DFT results

rVV10 predicts that Al2Se5 [C2/m] (uniaxial [010] strain of -3%) has an E_strained − E_unstrained of 6.190 meV atom⁻¹ and a uniaxial stress σ (positive in tension) of -2.614 GPa.
DFT-PBEsol gives HfO8SiZr2 [I-42m] a heat of formation of -3.3 eV atom⁻¹.
DFT-PBEsol predicts that ordered Hf0.5Ti0.5C [Pmmn] has an incompressibility of 254 GPa.
DFT-PBEsol predicts that AsBi3Cd4K2Na2 [I4mm] has a GH of 9.28 GPa, a VRH-averaged elastic modulus E of 24.66 GPa, a maximum zone-centre vibrational frequency of the computational cell of 156.1 cm-1, a KNaCd2Bi2–KNaCd2As2 mixing energy (P4mm endmembers as reference) of 14.78 meV atom⁻¹, an isotropic Poisson ratio (VRH) of 0.328 and a polycrystalline longitudinal elastic wave velocity vl of 2.464 km/s.